First-principles data

Nb6CN2 in P-31c | LDA (remark: doubtful: it includes the strain energy of another functional's geometry) | energy relative to the P312 ordering 0.128 meV per atom
SrGeTeS6 in P-31m | r²SCAN | energy relative to the P312 ordering 85.01 meV per atom